DFT results

compound; space group; case; functional; remark; result
MoCu2Te4; I-43m, no. 217; -; r2SCAN; -; computed energy band gap 0.43 eV
In3TlK2O6; C2/m, no. 12; (001) surface plane; r2SCAN; -; VBM depth below vacuum 2.85 eV
GaCa2SbO6; R3, no. 146; -; r2SCAN+rVV10; -; "rigidity modulus 64 GPa; Young's modulus E 168 GPa"
Ca12Te4O25; P1; -; HSE06; -; "computed minimum vertical gap between the valence and conduction bands 4.66 eV; computed E_gap with SO coupling 4.61 eV"
GaInTe2; Pnnm, no. 58; (010) surface plane; r2SCAN; -; surface energy per unit area 0.03 J m⁻²
Rh5CuIn6; Pmmn; (213) surface; r2SCAN+rVV10; -; surface energy per unit area 1.40 J m⁻²
Co2Ta3Si; Fd-3m, no. 227; -; r2SCAN, from the Fermi surface; -; ⟨ħω_p⟩ 1.77 eV
GeSi9; C222_1, no. 20; -; r2SCAN+rVV10; -; volume per atom 20.7 Å³ per atom
Mn5Si3B; P6_3/mcm, no. 193; -; r2SCAN; -; computed energy band gap 0.00 eV
InNa5O4; Pmmn, no. 59; -; r2SCAN; -; ΔHf -1.58 eV atom⁻¹
Al23Mo5Ti4; P4/mmm, no. 123; -; r2SCAN; -; volume per atom 15.2 Å³ per atom
RbSr2NCl2; P-3m1; -; r2SCAN+rVV10; -; ΔHf -1.88 eV atom⁻¹
LiSb3O8; P2_1/c, no. 14; -; HSE06; -; computed energy band gap 3.04 eV
Sn2PbZr2Y3; Cmcm, no. 63; (110) surface plane; r2SCAN; -; surface energy per unit area 1.27 J m⁻²
Sn3Zn4Ag4O12; R3m, no. 160; -; HSE06; -; volume per atom 13.8 Å³ per atom
ThAl4C4; P-3m1; (0001) surface; r2SCAN; -; surface energy per unit area 1.28 J m⁻²
LiCaZnSiC6; Cm; -; r2SCAN; -; volume per atom 12.9 Å³ per atom
MnNi2Pt3; Pmmm; -; r2SCAN; -; "theoretical density 15.37 g/cm^3; formation energy with respect to competing phases 32 meV/atom; E_coh per atom 5.25 eV atom⁻¹; DOS at EF 0.79 per eV per atom"
Hf2As; Pnnm; -; r2SCAN; -; "rigidity modulus 76 GPa; Young's modulus E 193 GPa"
Sn3Mg5SrN8; P1, no. 1; He interstitial (He_i); r2SCAN; in a cell of 17 atoms; "He binding energy (one added atom) -0.06 eV; volume change on inserting one He atom 1.7 Å3"
germanium monoselenide; Pnma, no. 62; non-spin-polarized; r2SCAN+D4; -; volume per atom 25.7 Å³ per atom
PbPt3Ge2; Cmcm, no. 63; -; r2SCAN; -; computed energy band gap 0.00 eV
Mn13Ge2; P-1, no. 2; (001) surface plane; r2SCAN; -; WF 3.92 eV
LiNi2Ge2; P-3m1; (12-32) surface, no spin; r2SCAN; -; surface energy per unit area 1.11 J m⁻²
BeTl3Cl5; I4/mcm, no. 140; -; r2SCAN+rVV10; -; "theoretical density 5.64 g/cm^3; formation energy with respect to competing phases -4 meV/atom; E_coh per atom 3.35 eV atom⁻¹"
Ge11Si13As2S52; P1; -; r2SCANh; -; "computed E_gap with SO coupling 1.11 eV; theoretical density 2.72 g/cm^3; formation energy with respect to competing phases 43 meV/atom"
WRu2Ir; P4/mmm; -; r2SCAN; -; "spin polarization P of the electric current (P < 0 for minority spin) 0.00 %; minimum plasma frequency over all directions 6.13 eV; largest principal value of the plasma frequency tensor 6.27 eV; ρ0λ 7.6 10⁻¹⁶ Ω m²; ρλ figure of merit along the optimum axis 7.6 10⁻¹⁶ Ω m²; worst-axis ρλ product 7.8 10⁻¹⁶ Ω m²"
RuSiAsP; Pnma, no. 62; (111) surface plane; PBEsol; -; surface energy per unit area 1.52 J m⁻²
ZnCuLiSiS4; I-4, no. 82; -; r2SCAN; -; "rigidity modulus 31 GPa; Young's modulus E 81 GPa"
Hf2KN3; P6_3/mmc, no. 194; -; r2SCAN; -; "theoretical density 8.76 g/cm^3; formation energy with respect to competing phases -135 meV/atom; E_coh per atom 6.30 eV atom⁻¹"
Pa2N3Te; P4/nmm, no. 129; element: Te; r2SCAN; -; "electric field gradient Vzz at the Te site -44.64 10²¹ V/m²; Te quadrupolar asymmetry parameter ηQ 0.00"
CuAcSb2; I4/mmm, no. 139; -; PBEsol; -; net magnetization 0.00 Bohr magnetons per atom